r2SCAN meta-GGA gives Ta3NbMn4 (Pmmm) a principal component of the electric field gradient at the niobium site of 0.62 ×10²¹ V/m², a niobium electric field gradient (EFG) asymmetry parameter of 0.17, a modulus of the niobium nuclear quadrupole coupling e²Qq/h of 4.83 MHz and a highest-frequency Nb NQR line of 0.803 MHz.

r2SCAN meta-GGA gives monoclinic AuNiY2 (#11) a principal component of the electric field gradient at the nickel site of -2.34 ×10²¹ V/m², a nickel electric field gradient (EFG) asymmetry parameter of 0.63, a modulus of the nickel nuclear quadrupole coupling e²Qq/h of 9.16 MHz and a highest-frequency Ni NQR line of 4.87 MHz.

r2SCAN+rVV10 predicts that monoclinic Cr2Se9 (#15) has a principal component of the electric field gradient at the chromium site of -0.91 ×10²¹ V/m², a chromium electric field gradient (EFG) asymmetry parameter of 0.82, a modulus of the chromium nuclear quadrupole coupling e²Qq/h of 3.31 MHz and a highest-frequency Cr NQR line of 1.83 MHz.

r2SCAN meta-GGA predicts that cubic Fe13Si3 (#221) has a principal component of the electric field gradient at the silicon site of -0.36 ×10²¹ V/m² and a silicon electric field gradient (EFG) asymmetry parameter of 0.00.

r2SCAN meta-GGA gives cubic gold(I) sulfide (#224) a principal component of the electric field gradient at the sulfur site of 0.00 ×10²¹ V/m².

r2SCAN meta-GGA predicts that tetragonal GaRhFeMn (#115) has a principal component of the electric field gradient at the iron site of 6.26 ×10²¹ V/m², an iron electric field gradient (EFG) asymmetry parameter of 0.84, a principal component of the electric field gradient at the rhodium site of 3.85 ×10²¹ V/m² and a rhodium electric field gradient (EFG) asymmetry parameter of 0.55.

r2SCAN+U gives triclinic Mn2SnV3P6O24 (#1) a principal component of the electric field gradient at the tin site of -1.06 ×10²¹ V/m² and a tin electric field gradient (EFG) asymmetry parameter of 0.61.

r2SCAN+rVV10 predicts that Cs2TaNiS4 (Fddd) has a principal component of the electric field gradient at the cesium site of 4.31 ×10²¹ V/m², a cesium electric field gradient (EFG) asymmetry parameter of 0.77, a modulus of the cesium nuclear quadrupole coupling e²Qq/h of 0.357 MHz, a highest-frequency Cs NQR line of 0.072 MHz, a principal component of the electric field gradient at the nickel site of -17.4 ×10²¹ V/m² and a nickel electric field gradient (EFG) asymmetry parameter of 0.17.